With transition-state theory on ωB97M-V//r2SCAN+rVV10, we obtain for the reaction HfCp(NMe2)3 → Hf(C5H5)(NMe2)2* + NMe2* (opening one of the surface's Si-O bonds; HfCp(NMe2)3 = (cyclopentadienyl)tris(dimethylamido)hafnium) on dried amorphous SiO2 with 1.4 × 10¹⁴ free OH/cm² and strained, exposed surface Si (1.45 nm² cell, gas at 10 Pa) (remark: r2SCAN+rVV10 missed its lab check on sticking probabilities; a lower path may exist; an unconfirmed saddle; one patch of a glass that a learned potential made; the adsorbed molecule has a nearly broken bond; the slab has a lower form; with estimated vibrations) a Arrhenius activation energy of the reaction from the adsorbed state (250 °C) of 1.29 eV and a log10 of the rate constant of the reaction from the adsorbed state in s⁻¹ (250 °C) of 4.3.
With transition-state theory on rev-vdW-DF2//r2SCAN+rVV10, we obtain for the reaction Ru(dmbd)(CO)3 → Ru(CO)3* + dmbd* (Ru(dmbd)(CO)3 = tricarbonyl(2,3-dimethylbutadiene)ruthenium) at a full inhibitor layer of 3-hexyne (bound by hexyne → C6H9* + ½ H2; 2.7 per nm²), less one molecule per cell, on Cu(111) (clean surface) (1.48 nm² cell, gas at 10 Pa) (remark: not checked against measurements; an unconfirmed saddle; the inhibitors move aside, over an unknown barrier; with estimated vibrations) a Arrhenius activation energy of the reaction from the adsorbed state (250 °C) of 1.43 eV, a log10 of the rate constant of the reaction from the adsorbed state in s⁻¹ (250 °C) of -2.7, a log10 of the reverse rate constant in s⁻¹ (250 °C) of -1.9 and a log10 of the forward rate per site in s⁻¹, ignoring the reverse reaction (250 °C) of -11.1.
With transition-state theory on optB88-vdW//r2SCAN+rVV10, we obtain for the reaction Ru(chd)(CO)3 → Ru(chd)(CO)2* + CO* (Ru(chd)(CO)3 = tricarbonyl(1,3-cyclohexadiene)ruthenium) at a full inhibitor layer of butanethiol (bound by BuSH → C4H9S* + ½ H2; 5.6 per nm²), less one molecule per cell, on bare TiN(100) (1.78 nm² cell, gas at 10 Pa) (remark: not checked against measurements; an upper limit; from a constrained structure, not a true saddle; the inhibitors move aside, over an unknown barrier; the reference layer relaxed to a lower form; the true top may be higher; with estimated vibrations) a Arrhenius activation energy of the reaction from the adsorbed state (250 °C) of 2.53 eV, a log10 of the rate constant of the reaction from the adsorbed state in s⁻¹ (250 °C) of -13.0 and a log10 of the reaction probability per collision (250 °C) of -25.3.
Calculations on the reaction Mo(NMe2)4 → C8H23MoN4* + H* (by C-H scission; Mo(NMe2)4 = tetrakis(dimethylamido)molybdenum) at a full inhibitor layer of butanethiol (bound by BuSH → C4H9* + S* + ½ H2; 2.7 per nm²), less one molecule per cell, on W(110) (clean surface) (1.48 nm² cell, gas at 10 Pa) with transition-state theory on rev-vdW-DF2//r2SCAN+rVV10 (remark: not checked against measurements; an unconfirmed saddle; its electronic state is in doubt; with estimated vibrations) yield a Arrhenius activation energy of the reaction from the adsorbed state (250 °C) of 0.54 eV and a log10 of the rate constant of the reaction from the adsorbed state in s⁻¹ (250 °C) of 3.4.
Calculations on the reaction HfI4 → HfI3* + I* at a full inhibitor layer of ethanol (bound by EtOH → C2H5O* + ½ H2; 5.7 per nm²) on Ru(0001) (clean surface) (1.57 nm² cell, gas at 10 Pa) with transition-state theory on optB88-vdW//r2SCAN+rVV10 (remark: not checked against measurements; from a constrained structure, not a true saddle; includes a rearrangement of the surface; other bonds change too; the inhibitors move aside, over an unknown barrier; the top may be a constrained point on the way into the layer; with estimated vibrations) yield a Arrhenius activation energy of the reaction from the adsorbed state (250 °C) of 1.28 eV, a log10 of the rate constant of the reaction from the adsorbed state in s⁻¹ (250 °C) of 1.0 and a log10 of the reaction probability per collision (250 °C) of -11.0.
With transition-state theory on r2SCAN+rVV10, we obtain for the reaction [C2H3O2]* + Hf(MeCp)2Me2 → Me* + [C2H3O2]Hf(MeCp)2Me (Hf(MeCp)2Me2 = dimethylbis(methylcyclopentadienyl)hafnium) at a full inhibitor layer of acetic acid (bound by AcOH + NH2* → C2H3O2* + NH3; 4.3 per nm²), less one molecule per cell, on amorphous Si3N4 with surface densities of 4.3 NH2 and 4.3 NH per nm² (1.16 nm² cell, gas at 10 Pa) (remark: not checked against measurements; crowded by its periodic images; from a constrained structure, not a true saddle; its edge-sharing tetrahedra may be unusually reactive; one patch of a glass that a learned potential made; the slab has a lower form; with estimated vibrations) a Arrhenius activation energy of the reaction from the adsorbed state (250 °C) of 1.76 eV, a log10 of the prefactor of the reaction from the adsorbed state in s⁻¹ (250 °C) of 12.0 and a log10 of the rate constant of the reaction from the adsorbed state in s⁻¹ (250 °C) of -4.9.
With transition-state theory on HSE06-D3(BJ)//r2SCAN+rVV10, we obtain for the reaction [C2H5S]* + HfCp(NMe2)3 → NMe2* + [C2H5S]Hf(C5H5)(NMe2)2 (HfCp(NMe2)3 = (cyclopentadienyl)tris(dimethylamido)hafnium) at a full inhibitor layer of ethanethiol (bound by EtSH + OH* → C2H5S* + H2O; 3.3 per nm²), less one molecule per cell, on a-HfO2 with an OH site density of 6.7 sites/nm² (1.19 nm² cell, gas at 10 Pa) (remark: not checked against measurements; a lower path may exist; from a constrained structure, not a true saddle; one patch of a glass that a learned potential made; the products lie above the transition state; with estimated vibrations) a Arrhenius activation energy of the reaction from the adsorbed state (250 °C) of 1.10 eV, a log10 of the rate constant of the reaction from the adsorbed state in s⁻¹ (250 °C) of -2.5, a log10 of the reverse rate constant in s⁻¹ (250 °C) of 5.4 and a log10 of the reaction probability per collision (250 °C) of -8.6.
Calculations on the reaction O-H* + MoO2Cl2 → O-MoO2Cl* + HCl at a full inhibitor layer of benzotriazole (bound by benzotriazole + OH* → C6H4N3* + H2O; 3.6 per nm²) on a-Al2O3 with an OH site density of 7.2 sites/nm² (1.11 nm² cell, gas at 10 Pa) with transition-state theory on r2SCAN+rVV10 (remark: not checked against measurements; one patch of a glass that a learned potential made; the slab has a lower form; with estimated vibrations) yield a Arrhenius activation energy of the reaction from the adsorbed state (400 °C) of 1.34 eV, a log10 of the prefactor of the reaction from the adsorbed state in s⁻¹ (400 °C) of 11.3, a log10 of the rate constant of the reaction from the adsorbed state in s⁻¹ (400 °C) of 1.3, a log10 of the reverse rate constant in s⁻¹ (400 °C) of 9.0, a Arrhenius activation energy of desorption of the gaseous product (400 °C) of 0.52 eV and a log10 of the prefactor of desorption of the gaseous product in s⁻¹ (400 °C) of 16.1.